DFT results

DFT-r2SCAN run on cubic Mn2OsSi (F-43m, No. 216) finished: V/N = 12 Å³ per atom
DFT-r2SCAN run on monoclinic CuMn2F6 (P2_1/c, No. 14) finished: V/N = 12 Å³ per atom